S-substituted bixbyite Y2O3(111) (9.3 O per nm² replaced by S, starting from the bare surface), simulation cell with a 1.94 nm² cross-section parallel to the surface
functional: rev-vdW-DF2//r2SCAN+rVV10
remark: a rebuilt layer, which a real surface needn't reach
shift of the vacuum level from the unmodified surface (against the potential deep in the slab): 1.40 eV

clean niobium (110) surface, ordered monolayer of the phosphonic acid C12H27O3P (R-PO(OH)2 → RPO3H* + ½ H2, R = dodecyl), 3.72 molecules/nm², 2 per cell
functional: BEEF-vdW on rev-vdW-DF2 geometries
remark: this kind of calculation missed its lab check; such changes were mostly too negative
change in work function on coating: -1.91 eV

clean monoclinic ZrO2(-111) surface, intact adsorbed Ti(NMe2)4, adsorbed at an areal density of 0.75/nm²
functional: r2SCAN on r2SCAN+rVV10 geometries
shift of the vacuum level by the adsorbate (relative to the adsorbate-free surface): -0.70 eV

pentatitanium trisilicide (No. 193), sulfur trapped by the titanium vacancy, minimum-energy V_Ti site, S neighbors: 5 Ti
functional: r2SCAN
remark: rough, from a coarse k-mesh
relaxation volume: 7.5 Å³

an O vacancy near the interface of HfO2/SiO2 on Si(001), 0.4 Å into the amorphous SiO2 from interface 3, the second interface of SiO2 with HfO2, at a site bonded to 2 Hf + 1 Si
functional: HSE06
remark: one site in one model; one charge is only metastable; this method missed its lab check
transition level above valence band of Si (+1/0): -1.43 eV
transition level below conduction band of Si (+1/0): 2.56 eV
transition level above valence band of amorphous HfO2 (+1/0): 1.78 eV
transition level below conduction band of amorphous HfO2 (+1/0): 3.77 eV
transition level above valence band of amorphous SiO2 (+1/0): 2.42 eV
transition level below conduction band of amorphous SiO2 (+1/0): 5.06 eV

amorphous In-Ga oxide (In:Ga = 1:2), O atom (bonded to 3 Ga; 3.17 Å from the defect) at an O vacancy (charge +2; the missing O was bonded to 3 Ga; nearest metals Ga at 1.9 Å, Ga at 2.2 Å, Ga at 2.6 Å, In at 2.8 Å and Ga at 3.1 Å)
functional: r2SCAN
remark: such values missed their lab check; a learned potential made the glass; includes a lasting rearrangement of the glass
quadrupole coupling C_Q of ¹⁷O: 4.81 MHz
field-gradient asymmetry η: 0.65

overall reaction TiF4 (g) + 6SiH3Cl (g) → TiSi2 (s) + SiF4 (g) + 3SiCl2 (g) + 9H2 (g)
functional: optB88-vdW//rev-vdW-DF2
remark: this method missed its lab check, putting depositions too far uphill
electronic reaction energy: 2.90 eV
reaction free energy with each gas at 1 bar (200 °C): -0.60 eV
reaction free energy with each gas at 1 bar (300 °C): -1.25 eV
reaction free energy with each gas at 1 bar (400 °C): -1.91 eV

amorphous indium gallium zinc oxide with an atomic ratio of In:Ga:Zn = 1:4:1, Ga atom (neighbours O at 1.81, 1.85 and 1.87 Å; H at 1.63 Å; nearest metal Ga at 3.00 Å; 1.63 Å from the defect) at an O vacancy holding two H (charge +2; as one H on metal and a hydroxyl; the missing O was bonded to 3 Ga and 1 Zn; nearest metals Ga at 1.8 Å, Ga at 2.0 Å, Ga at 2.4 Å, Zn at 2.7 Å and Ga at 3.5 Å)
functional: HSE06 ΔSCF on r2SCAN geometries
remark: not checked against measurements; a learned potential made the glass; without the cell's charged background, about 0.2 eV higher per unit of positive charge
core-level Ga 2p binding-energy shift (relative to its element's mean in the defect-free film): -0.02 eV

polar Pca2₁ phase of HfO2 with 12.5 cat.% Y and 6.25 cat.% W, cell and ions relaxed to zero stress, single Hf26Y4W2O64 SQS cell, single-domain state, 1 along the long axis, 3 along P measured from the fluorite phase
functional: r2SCAN
remark: not checked against measurements
piezoelectric constant d33: -2.2 pm/V
piezoelectric constant d31: -6.7 pm/V
piezoelectric constant d32: -1.6 pm/V
piezoelectric constant d15: -5.2 pm/V
piezoelectric constant d24: 6.1 pm/V
piezoelectric constant d33,f of a clamped film (along c): -4.33 pm/V

dissociation of adsorbed HCHO into adsorbed HCO and H on the Rh(111) surface precovered with 1.9 MeCp ligands per nm², 1.57 nm² of surface per periodic cell
functional: RPBE//rev-vdW-DF2
remark: any barrier to entering the layer is left out
energy of the transition state relative to the gas-phase reactant: -0.12 eV

low-density amorphous InGaZnO4 (5.53 g/cm³), O atom (neighbours Ga at 1.82 Å (which has 4 O), Ga at 1.83 Å (4 O), In at 2.10 Å (5 O)), quenched sample no. 8, free of defects, convolved with a 1 eV broadening function, energies calibrated on the observed peak of ZnO
functional: r2SCAN with half a core hole
remark: such values missed their lab check; a learned potential made the glass
onset of the O K-edge absorption (where the cross-section reaches 0.25 Mb): 532.48 eV
centroid of the O K-edge absorption (over 528 to 548 eV): 539.51 eV
peak energy of the O K-edge absorption (1st of 2 peaks): 533.7 eV
peak energy of the O K-edge absorption (2nd of 2 peaks): 538.0 eV

non-crystalline Ni45Al30O25, MQ structure, ferromagnetic initial magnetization
functional: PBEsol
remark: its elements have begun to separate, so it may depend on the cell's size; a learned potential made the glass
density of states at the Fermi level: 0.60 states/(eV atom)